Within rVV10, monoclinic C6H6Se4 (P21) (at 2 gigapascals) (remark: doubtful) is found to have a reciprocal of the direction-averaged inverse hole effective mass of 1.266 m_e.

Within r2SCAN+rVV10, triclinic C8H6O4S2W (P-1) is found to have a reciprocal of the direction-averaged inverse hole effective mass of 3.724 m_e.

Within DFT-PBEsol, ScAgV2O7 (C2) is found to have a reciprocal of the direction-averaged inverse hole effective mass of 2.282 m_e.

triclinic Pb5GeO8 (P-1) was studied in r2SCAN+rVV10 (remark: doubtful), where its reciprocal of the direction-averaged inverse hole effective mass equals 2.206 m_e.

monoclinic InK3H2F4 (C2/m) was studied in vdW-DF-C09 (remark: doubtful), where its reciprocal of the direction-averaged inverse hole effective mass equals 3.986 m_e.

monoclinic C4Te6 (P21/c) was studied in HSE06+D3(BJ) (remark: doubtful), where its reciprocal of the direction-averaged inverse hole effective mass equals 1.137 m_e.

monoclinic InScY6N8 (P2/m) (+1.6% [100] uniaxial strain) was studied in DFT-PBEsol, where its reciprocal of the direction-averaged inverse hole effective mass equals 0.428 m_e, its strain energy equals 2.951 meV/atom and its tension-positive uniaxial stress equals 4.374 GPa.

orthorhombic sodium tantalum oxide (NaTaO3) (Cmmm) was studied in DFT-r2SCAN, where its reciprocal of the direction-averaged inverse hole effective mass equals 2.063 m_e.